Calculated properties

Q: What does hybrid DFT (HSE06) give for BiIrO4 (#14)?
A: The calculated band gap is 0.3 eV.

Task: estimate the hybrid DFT (HSE06) result for Ce3GeO8 (#121).
Answer: calculated band gap 3.4 eV

Q: What does hybrid DFT (HSE06) give for Ba2ZnB2S6 (C2/m)?
A: The calculated band gap is 2.1 eV.

Task: estimate the hybrid DFT (HSE06) result for Cu2AlTe3 (#9).
Answer: calculated band gap 0.0 eV

Q: What does hybrid DFT (HSE06) give for Ac4BCl5 (#71)?
A: The calculated band gap is 0.0 eV.

Q: What does hybrid DFT (HSE06) give for Sb2(SO4)3 (#167)?
A: The calculated band gap is 5.1 eV.

Q: What does hybrid DFT (HSE06) give for CsNH2SO3 (#62)?
A: The calculated band gap is 7.0 eV.

Q: What does DFT (r2SCAN) give for Hf3Fe2Cu (#123)?
A: The calculated band gap is 0.0 eV.

Q: What does r2SCAN+rVV10 give for Sc4BiSb3 (#139)?
A: The calculated band gap is 0.0 eV.

Task: estimate the hybrid DFT (HSE06) result for BaPdSn2Si (#107).
Answer: calculated band gap 0.0 eV

Q: What does r2SCAN+rVV10 give for KPbSbBr6 (P-31c)?
A: The calculated band gap is 3.0 eV.

Q: What does hybrid DFT (HSE06) give for RbVO(P2O7) (#14)?
A: The calculated band gap is 3.5 eV.

Q: What does DFT (r2SCAN) give for Sc8NSe4S3 (R-3m)?
A: The calculated band gap is 0.0 eV.

Q: What does r2SCAN+rVV10 give for C18H16O5 (Cc)?
A: The calculated band gap is 2.1 eV.

Q: What does hybrid DFT (HSE06) give for Cs2Zn(CO3)2 (R-3m)?
A: The calculated band gap is 5.2 eV.

Q: What does hybrid DFT (HSE06) give for K2CuTaSe4 (#70)?
A: The calculated band gap is 2.9 eV.

Q: What does hybrid DFT (HSE06) give for AgSbF4 (#109)?
A: The calculated band gap is 3.5 eV.

Task: estimate the hybrid DFT (HSE06) result for Li3AmO4 (#139).
Answer: calculated band gap 3.1 eV

Q: What does hybrid DFT (HSE06) give for In2NpBr6 (#14)?
A: The calculated band gap is 1.9 eV.

Task: estimate the hybrid DFT (HSE06) result for Cu2GaTeSe2 (#9).
Answer: calculated band gap 0.0 eV

Q: What does DFT (r2SCAN) give for La6CoRh2Au (#146)?
A: The calculated band gap is 0.0 eV.

Q: What does hybrid DFT (HSE06) give for Li2MnSn3O8 (#166)?
A: The calculated band gap is 2.2 eV.

Task: estimate the r2SCAN+rVV10 result for C10H10F2N6O6 (P21/c).
Answer: calculated band gap 3.4 eV

Q: What does hybrid DFT (HSE06) give for CaCu3O4 (#223)?
A: The calculated band gap is 2.4 eV.